First-principles data

We ran HISS on In3Ga5Se5S3 in P3m1, trigonal and found that its theoretical direct gap Eg,dir is 2.029 eV.
When ilmenite-type ZnTiO3 (+2.25% uniaxial deformation along [0001]) is calculated with HSE06 hybrid DFT, the theoretical direct gap Eg,dir is 4.771 eV. Experiment gives unstrained ZnTiO3 (R-3) a band gap of 3.06 eV.